First-principles data

* Mo/MoO2/Mo via interface, bcc (110) on both sides, with ≈14 Å of melt-quenched MoO2, minimum-energy sample out of 3 small ones, bottom layer first, close-packed directions ∥: PBEsol (remark: the same calculation in r2SCAN missed its lab check; a learned potential made the glass) rigid-separation work at the weakest cleavage plane 2.61 J/m², relaxed W_sep at the weakest rigid cut 1.21 J/m², rigid W_sep between the lower Mo and the MoO2 11.15 J/m², rigid W_sep between the MoO2 and the upper Mo 7.02 J/m²
* clean W(110), reaction Hf(NMe2)4 → C8H23HfN4* + H* (by C-H scission; Hf(NMe2)4 = tetrakis(dimethylamido)hafnium) at a full inhibitor layer of acetic acid (bound by AcOH → C2H3O2* + ½ H2; 7.4 per nm²), cell footprint 1.48 nm²: optB88-vdW//r²SCAN+rVV10 (remark: not checked against measurements; the inhibitors move aside, over an unknown barrier) transition-state level, with the zero of energy at the separated reactants 2.09 eV, reaction barrier from the adsorbed state 2.86 eV, ΔETS = ETS(with inhibitor) − ETS(without inhibitor), best site on each surface 5.02 eV, final-state energy with products adsorbed, relative to reactants at infinite separation 0.88 eV
* loss of F⁺ from gas-phase SnFBr⁺ leaving neutral SnBr: ωB97M-V//ωB97X-D3(BJ) (remark: not checked against measurements) dissociation energy at 0 K 12.36 eV
* O vacancy decorated with 2 F atoms near the amorphous Al2O3/amorphous InGaZnO4 interface, 1.5 Å deep in a-InGaZnO4, measured from interface 1: r2SCAN (remark: one site in one model; a nearby site is lower; a lower state of another sort isn't counted; a lower structure may be missing; not checked against measurements) passivation reaction energy referenced to F2 molecules, with the Fermi level at mid-gap of amorphous InGaZnO4 (negative = exothermic) -6.42 eV, energy of the passivation reaction with 2 HF that releases H2 (negative = exothermic), EF at midgap of amorphous InGaZnO4 -0.78 eV
* ferroelectric LiTaO3 in R3c, point defect La_Li: DD-RSH-CAM ZPL energy for hole capture by the +1 charge state 5.88 eV, dFC (hole capture, initial charge state +1) 0.86 eV, mean energy of the phonons coupled to hole capture by a centre of charge +1 87 meV, HR factor S, lower limit (h⁺ capture, charge state +1) 9.9, classical nonradiative hole-trapping barrier (defect charge +1 before capture) 7.30 eV, peak photon energy emitted if hole capture by the +1 charge state is radiative 5.02 eV
* fluorinated monoclinic ZrO2(-111), with 18.0 F per nm², band of the antisymmetric Zr-F stretch of F bonded to three Zr (mixed with the Zr-F stretch of F bonded to two Zr; 3 modes per cell), 1.3 nm² cell: PBEsol average bond length for the stretching mode 2.187 angstrom
* rock-salt MgO with 4 Be for Mg in 16 formula units, one quasi-random cell, (001) film at +1% biaxial strain, space group P1, pseudocubic axes a ≤ b: r²SCAN+rVV10 (remark: this method missed its lab check; r2SCAN+rVV10 missed a lab check of how strain shifts anatase's soft mode) ω_soft (E ∥ a) 393 1/cm, frequency of the b-polarised soft phonon 396 1/cm, soft-mode frequency along the c axis 434 1/cm, proportion of the ionic dielectric response along a arising from the soft phonon 0.13, soft-mode share of the b-axis lattice permittivity 0.10, soft-mode fraction of the ionic dielectric tensor component ε_ion,cc 0.06
* Si2H6(ads) → 2 SiH3(ads) on Mo3Si(110) with Si termination: rev-vdW-DF2 (remark: not checked against measurements; an adsorbate has partly split) reaction energy relative to isolated adsorbed species, without coadsorbate interactions -0.74 eV
* Si in place of one Co atom 3.8 Å below the Si-terminated CoSi2(111) surface: rev-vdW-DF2 height of Si relative to the top atomic plane of the clean surface -3.66 angstrom, shift of Si from its lattice site 0.12 angstrom, distance d(Si–Si) to the nearest Si 2.47 angstrom, Bader charge on Si -0.66 e, maximal displacement magnitude among host atoms 0.31 angstrom
* intermediate of the GaCl2(H2O)-NH2 + HCl reaction (GaN cluster model, Ga–N cleavage, in water), 3 further explicit waters, etchant at 1 mol/L, its parts already together, a path on which the metal first binds the new group; at this point: with the bond whole and a new group other than water on the metal: ωB97M-V/SMD//B3LYP-D4 Ga–N(leaving group) Wiberg bond index 0.51, charge of the central Ga in Knizia's intrinsic atomic orbital scheme 0.91 e, IAO-derived partial atomic charge on the N being displaced -0.79 e
* low-cristobalite SiO2 (101) facet terminated by single silanols at 4.9/nm², surface O atom (bonded to Si, and to Si of the adsorbate; 0.1 Å above the adsorbate-free surface's top heavy atom) beside the adsorbed product of the step O-SiH(NMe2)2* → O-SiH(NMeCH2)* + HNMe2 (earlier: SiH(NMe2)3 binds at O-H and loses NMe2 as HNMe2), surface coverage 0.61 nm⁻²: HSE06 ΔSCF on r²SCAN+rVV10 geometries (remark: its lab check passed, but had no case like this; the product may have lower forms) O 1s binding energy (referenced to the vacuum level of the adsorbate-free surface, calibrated to one measured line) 538.21 eV, O 1s chemical shift referenced to the substrate's own O 1s line 0.26 eV
* single Ni atom on free-standing ML 1T-ZrS2 with a top-bottom S vacancy pair at the shortest possible separation: r²SCAN+rVV10 (remark: this method missed its lab check; the empty opening is metastable) binding energy at the most stable site, relative to the free atom (positive = bound) 5.07 eV, energy at the top of the pass-through barrier, relative to the atom far from the sheet -3.48 eV, energy at the most stable site relative to bulk Ni -0.22 eV, energy relative to bulk Ni at the transition state for passing through 1.37 eV, energy at the global minimum site vs. adatom on the pristine sheet -0.56 eV, energy difference between the penetration transition state and an adatom on the pristine sheet, positive if the transition state is higher 1.03 eV
* Ru in P63/mmc, Pt on Ru's site at the coherent twin boundary on (10-12): RPBE on r²SCAN geometries (remark: not checked against measurements) segregation energy at the smaller site in the fault plane (negative = bound) 0.114 eV, E_seg at the most stable site near the fault, negative for binding -0.157 eV
* rutile TiO2/HfO2 (100) superlattice, stacking: 3/1 cation planes, applied stress: none, space group: P2: r²SCAN+rVV10 (remark: not checked against measurements) VBM O fraction 0.98, fractional contribution of titanium to the conduction band edge 0.92, fractional contribution of oxygen to the conduction band edge 0.05
* a-HfO2 (6.7 OH/nm²), bis(cyclopentadienyl)dimethylhafnium adsorbed on a full inhibitor layer of bis(dimethylamino)dimethylsilane (bound by SiMe2(NMe2)2 + H* → SiC4H12N* + C2H7N; 1.7 per nm²), surface cell area 1.19 nm², p = 10 Pa: transition-state theory on HSE06-D3(BJ)//r²SCAN+rVV10 (remark: not checked against measurements; one patch of a glass that a learned potential made; with estimated vibrations) log10 of the equilibrium fractional coverage by the intact molecule at 250 °C, ignoring reactions -7.7
* formation of SnBr(OH)2(CH3) and Sn(OH)3(CH3) from HBr and Sn(OH)2(CH3)(OSn(OH)2(CH3)) in an aqueous medium, undissociated solutes at 1 mol L⁻¹ in pure water, no explicit solvent molecules: ωB97M-V/SMD//B3LYP-D4 (remark: checked against only a few measurements) reaction Gibbs energy ΔrG at 25 °C -83.9 kJ mol⁻¹, electronic energy change of the reaction -66.3 kJ mol⁻¹
* zinc-blende InP in F-43m, interstitial O: DD-RSH-CAM (remark: a further charge may be stable; a lower state may be missing; this method missed its lab check) sole stable charge state 0.00 e
* GaP, H_i-O_P complex, most stable configuration of each charge state: r2SCAN (remark: not checked against measurements) (0/+2) transition level above the valence band 0.25 eV, pressure derivative of the (+2/0) level position above the valence-band maximum -53 meV/GPa, d(EC − ET)/dp, +2/0 level 33 meV/GPa
* H at the Σ3 (112)[1-10] symmetric tilt grain boundary (coherent twin) in bcc Mo, 1.37 solute atoms per nm²: PBEsol (remark: the same calculation in r2SCAN missed its lab check) solute segregation energy from its most stable site in bulk Mo to the most favourable segregation site (negative for exothermic segregation) -0.59 eV
* CF/Ir(111): optB88-vdW//rev-vdW-DF2 (remark: the same calculation in rev-vdW-DF2 missed its lab check) formation energy relative to CH4(g), HF(g) and H2(g) 1.08 eV
* gas-phase reaction InH3(NMe3) → InH3 + NMe3: ωB97M(2)//PBE0-D3(BJ) (remark: this method missed its lab check) bond strength as the dissociation enthalpy at T = 298 K 94.7 kJ mol⁻¹
* gas-phase reaction Ti(MeCp)(NMe2)3 → Ti(MeCp)H(NMe2)2 + MeN=CH2: ωB97M(2)//PBE0-D3(BJ) (remark: not checked against measurements) one-step activation enthalpy at 298 K 212.3 kJ mol⁻¹
* amorphous InGaZnO4, O atom (neighbours Ga at 1.88 Å (which has 5 O), Zn at 2.00 Å (5 O), In at 2.10 Å (5 O), In at 2.17 Å (5 O)), defect-free, quenched sample 1, 1 eV broadening, energy scale calibrated to ZnO's measured peak: r²SCAN with half a core hole (remark: such values missed their lab check; a learned potential made the glass) O K-edge absorption onset at a cross section of 0.25 Mb 532.40 eV, O K-edge XAS centroid (528–548 eV) 539.30 eV, position of the 1st of 2 absorption peaks at the O K edge 533.6 eV, position of the 2nd of 2 oxygen K-edge absorption peaks 538.9 eV
* gas-phase reaction CH3C(CH2)OH → CH2CCH2 + H2O: transition-state theory on ωB97M(2)//PBE0-D3(BJ) with Lindemann falloff (remark: the same calculation in ωB97M-V missed its lab check on main-group rates) log10 k (s⁻¹) at 300 °C in 100 Pa N2 -17.0